Eu2GeSe4 in P21 was studied in r²SCAN+rVV10, where its gap slope with pressure equals 9.7 meV/GPa, its theoretical gap slope with log volume equals -0.35 eV, its theoretical least direct gap slope with log volume equals -0.39 eV, its log moment slope with log volume equals 0.01 and its hydrostatic bulk modulus equals 36.1 GPa.

tetragonal Cs2IrCl2F4 in #139 was studied in r²SCAN+rVV10 shifted to the HSE06 gap, where its refractive index at long wavelengths equals 1.71, its electronic permittivity equals 2.94, its refractive index at 589 nm equals 1.75, its birefringence at long wavelengths equals 0.137, its birefringence at 589 nm equals 0.139 and its onset of direct absorption at 1 per μm equals 5.08 eV.

Within r2SCAN, orthorhombic Ho4Zn5Ge6 in #36 is found to have a resistivity times mean free path along worst axis of 209 ×10⁻¹⁶ Ω m².

Within r²SCAN+rVV10, orthorhombic RaPb2Se3 in #71 is found to have an electron mass (along b) of 0.098 m_e, an electron mass (along a) of 0.75 m_e and an electron mass (along c) of 1.3 m_e.

orthorhombic Ba2Ag3Au in #69 was studied in r2SCAN, where its absorption of a small sphere in water (400 to 700 nm) equals 32 μm²/μm³ and its absorption of a small sphere in water (700 to 1350 nm) equals 8.2 μm²/μm³.

BaSrZnIn in F-43m was studied in r2SCAN, where its interband ε2 (0.5 eV) equals 25, its interband ε2 (0.75 eV) equals 46, its interband ε2 (1 eV) equals 24, its interband ε2 (1.25 eV) equals 20, its interband ε2 (1.5 eV) equals 14 and its interband ε2 (2 eV) equals 16.

Within r2SCAN, hexagonal SrAgGe in #187 is found to have an absorption of a small sphere in water (400 to 700 nm) of 23 μm²/μm³ and an absorption of a small sphere in water (700 to 1350 nm) of 10 μm²/μm³.

Within r2SCAN, tetragonal Ac2CoFeO6 in #123 is found to have a mean spins with what they induce (Fe) of 4.96 μB.

Within r2SCAN, hexagonal TaRu3 in #187 is found to have a volume of 14.6 Å³ per atom.

Within r2SCAN, hexagonal Y3Mg3CuAuZn in #174 is found to have a states at the Fermi level per eV per atom of its element (Y 4d) of 1.48, a states at the Fermi level per eV per atom of its element (Cu 3d) of 0.073, a states at the Fermi level per eV per atom of its element (Au 5d) of 0.071 and a states at the Fermi level per eV per atom of its element (Zn 3d) of 0.014.

Within r2SCAN, orthorhombic Hf2IrPt5 in #55 is found to have an absorption of a small sphere in water (400 to 700 nm) of 7.3 μm²/μm³ and an absorption of a small sphere in water (700 to 1350 nm) of 2.9 μm²/μm³.

Within r2SCAN, tetragonal MoRh6Pt in #123 (remark: metallic, and in good metals electrons carry most of the heat) is found to have a bulk over shear modulus of 1.90, a longitudinal sound speed of 6.00 km/s, a transverse sound speed of 3.33 km/s, a mean sound speed of 3.71 km/s, a Debye temperature of 458 K and a minimum lattice thermal conductivity of 1.2 W/(m K).